Computed values

At the DFT (PBEsol) level, Co₇Pb [I4/mmm, #139] shows a shear sound speed (polycrystalline) of 2.502 km s⁻¹ and a Debye temperature from elastic constants of 367.4 K.